Computed values

Al1 Co1 Mn2 (F-43m), under biaxial strain of -0.75% in the (110) plane; MACE-MPA-0 (machine-learned potential); strain-induced change in total energy: 1.202 meV atom⁻¹; mean biaxial stress (tension positive): -2.253 GPa
Mo1 Nb1 W5 (Cm), under biaxial strain of -1.5% in the (001) plane; MACE-MPA-0 (machine-learned potential); strain-induced change in total energy: 11.42 meV atom⁻¹; mean biaxial stress (tension positive): -7.607 GPa
Pt2Al (Pnma), +1.5% biaxial strain in the (100) plane, other dimensions held; PET-OMat-S (machine-learned potential); strain-induced change in total energy: 9.174 meV atom⁻¹; mean biaxial stress (tension positive): 6.305 GPa
Bi2 Cl8 Hg3 S2 (C2/m), under biaxial strain of +1.6% in the (100) plane; PET-MAD-S 1.6+D3(BJ) (machine-learned potential); strain-induced change in total energy: 1.998 meV atom⁻¹; mean biaxial stress (tension positive): 0.731 GPa
Ba2Bi2O7 (C2/m), -1.2% biaxial strain in the (010) plane; PET-MAD-S 1.6 (machine-learned potential); strain-induced change in total energy: 0.882 meV atom⁻¹; mean biaxial stress (tension positive): -0.547 GPa
Co4 Ir1 Zr1 (F-43m), +1.5% strain applied along the [001] axis; PET-OMat-S (machine-learned potential); strain-induced change in total energy: 1.761 meV atom⁻¹; σ (uniaxial, tension positive): 2.857 GPa
TaPt2Ni (I4/mmm), +2% uniaxial strain along [001]; MACE-MPA-0 (machine-learned potential); strain-induced change in total energy: 4.575 meV atom⁻¹; σ (uniaxial, tension positive): 5.020 GPa
La1 O1 Se2 Te1 (P4/nmm), under biaxial strain of +2.25% in the (001) plane; r2SCAN (remark: doubtful); strain-induced change in total energy: 12.07 meV atom⁻¹
Sc1 Te2 (Immm), +1.5% strain applied along the [010] axis; SevenNet-l3i5 (machine-learned potential); strain-induced change in total energy: 1.996 meV atom⁻¹; σ (uniaxial, tension positive): 1.515 GPa
α-Li3N, under biaxial strain of -2.4% in the (0001) plane; PET-OMat-S (machine-learned potential); strain-induced change in total energy: 6.873 meV atom⁻¹; mean biaxial stress (tension positive): -4.366 GPa
InAl5P3Sb3 (P3m1), +1.6% biaxial strain in the (0001) plane, other dimensions held; r2SCAN; strain-induced change in total energy: 6.066 meV atom⁻¹; mean biaxial stress (tension positive): 2.315 GPa
zincblende GaN (F-43m), uniaxial strain ∥ [110]: -2.4%, transverse dimensions constant; PBEsol; strain-induced change in total energy: 8.635 meV atom⁻¹; σ (uniaxial, tension positive): -9.186 GPa
Fe1 Ge1 Ni6 (P4/mmm), -0.8% strain applied along the [001] axis; PBEsol; strain-induced change in total energy: 0.393 meV atom⁻¹; σ (uniaxial, tension positive): -1.292 GPa
S1 Se3 Zn4 (Amm2), uniaxial strain ∥ [010]: -1.5%, transverse dimensions constant; PET-OMat-S (machine-learned potential); strain-induced change in total energy: 1.673 meV atom⁻¹; σ (uniaxial, tension positive): -1.607 GPa
Cd2 Hg2 S1 Te3 (P1), -2% strain applied along the [001] axis; PET-OMAD-S (machine-learned potential); strain-induced change in total energy: 0.750 meV atom⁻¹; σ (uniaxial, tension positive): -0.371 GPa
YRhH6 (R-3m), -3% uniaxial strain along [0001], other dimensions held; r2SCAN; strain-induced change in total energy: 3.531 meV atom⁻¹; σ (uniaxial, tension positive): -4.271 GPa
Ge1 Mn2 (P63/mmc), -1% strain applied along the [0001] axis; mBEEF (remark: doubtful); strain-induced change in total energy: 1.881 meV atom⁻¹; σ (uniaxial, tension positive): -3.120 GPa
Ni7 Pt1 (P-6m2), under biaxial strain of +1.2% in the (0001) plane; MEAM (force field); strain-induced change in total energy: 4.000 meV atom⁻¹; mean biaxial stress (tension positive): 4.487 GPa
Fe1 Mn1 Ni4 Pd2 (P4/mmm), under biaxial strain of +1% in the (001) plane; PET-OMat-S (machine-learned potential); strain-induced change in total energy: 1.540 meV atom⁻¹; mean biaxial stress (tension positive): 1.925 GPa
Ti4 W5 (P-3m1), under biaxial strain of +1% in the (10-10) plane; EAM (force field); strain-induced change in total energy: 3.979 meV atom⁻¹; mean biaxial stress (tension positive): 3.796 GPa
Co1 Mo2 (I4/mcm), -2.25% strain applied along the [110] axis; EAM (force field); strain-induced change in total energy: 8.417 meV atom⁻¹; σ (uniaxial, tension positive): -8.350 GPa
Al3 Ga2 N4 P2 Sc1 (Cm), under biaxial strain of +2% in the (001) plane; MACE-MPA-0 (machine-learned potential); strain-induced change in total energy: 5.756 meV atom⁻¹; mean biaxial stress (tension positive): 2.965 GPa
B3 O15 P3 Pb1 Sr2 (C2), +3% strain applied along the [100] axis; PET-OMat-S (machine-learned potential); strain-induced change in total energy: 3.692 meV atom⁻¹; σ (uniaxial, tension positive): 3.091 GPa
Al1 La1 Zn3 (I4mm), -0.8% strain applied along the [110] axis; PET-OMat-S (machine-learned potential); strain-induced change in total energy: 0.287 meV atom⁻¹; σ (uniaxial, tension positive): -0.589 GPa